formula & space group & theory & elastic stiffness constant C$_{13}$ [GPa] & elastic stiffness constant C$_{33}$ [GPa] & elastic stiffness constant C$_{44}$ [GPa] & Voigt-Reuss-Hill Poisson ratio ν$_{VRH}$ & longitudinal acoustic velocity (polycrystalline average) [km s⁻¹] & transverse sound velocity v$_{t}$ of the polycrystalline aggregate [km s⁻¹] \\
\hline
tetragonal Li2 Mg1 S4 Si1 & #121 & PBEsol & 35.14 & 53.66 & 22.21 & 0.322 & 5.875 & 3.011 \\
trigonal Cd1 Hf1 N2 & #156 & r2SCAN & 96.44 & 355.3 & 26.84 & 0.342 & 5.240 & 2.569 \\